First-principles data

ordered Na₂Mg₀.₅Zn₀.₅SiO₄ (P1, triclinic) was studied in r²SCAN, where its energy of mixing ΔE_mix (reference states: Na₂MgSiO₄ and Na₂ZnSiO₄, both in space group Pc) equals -0.153 meV per atom.